Computed values

According to r2SCAN+rVV10, orthorhombic FeP₃N₆ (Ibam) has a mean atomic volume of 10.1 Å³/atom.